First-principles data

Cu₄ZnGe (P1̄) / DFT (PBEsol) (remark: doubtful: it relaxed to a cell whose proportions differ from the given one's by over 8%) / DOS near E_F (about ±0.2 eV): 0.269 states/eV per atom